- Hf4ZrCu [P4/mmm, tetragonal], Zr-site Ti (Ti_Zr), 1 out of 4: GGA-PBEsol substitution energy 0.24 eV